First-principles data

Q: What does DFT-PBE give for the (001) surface of rock-salt HfC (space group Fm-3m) (11.4 Å film)?
A: The near-Fermi-level density of states (DOS, window half-width ≈ 0.2 eV) is 0.142 states/eV per atom.

Q: What does DFT-PBEsol give for HgSnNP (11-20) (space group P3m1) (thickness t = 3.9 Å) (remark: doubtful: it includes the strain energy of another functional's geometry)?
A: The surface formation energy is 0.54 J/m^2.